trigonal ordered Cd0.5Hg0.5S0.5Te0.5 (P3m1), (11-20) surface, 8.7 Å film by hybrid DFT (HSE06) → calculated electronic band gap 1.8 eV